{"compound": "aqueous-phase attack of the OH⁻ ion that cleaves the Si–N bond of Si(NH2)2F-NH2 (a cluster representing silicon nitride)", "system": "3 added explicit waters, c(etchant) = 1 mol/L, along the associative path", "method": "B3LYP-D4/C-PCM", "remark": "this method missed its lab check; ωB97M-V's Si-N barriers are far below those from measured etch rates", "ΔG at 25 °C from the lower to the upper of the two points defining the ωB97M-V barrier [kJ mol⁻¹]": 64.8}
{"compound": "gaseous SiCl2I2", "system": "10 Pa in 100 Pa N2", "method": "unimolecular rate theory on PBE0-D3(BJ)", "remark": "the same calculation in ωB97M-V missed its lab check on main-group rates", "log k upper limit (base 10, k in s⁻¹) for total one-step unimolecular decomposition at 100 °C": -23.0, "log k upper limit (base 10, k in s⁻¹) for total one-step unimolecular decomposition at 200 °C": -15.1, "log k upper limit (base 10, k in s⁻¹) for total one-step unimolecular decomposition at 300 °C": -10.2, "log k upper limit (base 10, k in s⁻¹) for total one-step unimolecular decomposition at 400 °C": -6.8, "temperature at which the upper bound on the total single-step unimolecular decomposition rate constant reaches 0.01 s⁻¹ [°C]": 635}